Computed values

MgZnGeSe2S2 (C2)
functional: WC
mean atomic volume: 22.7 A^3/atom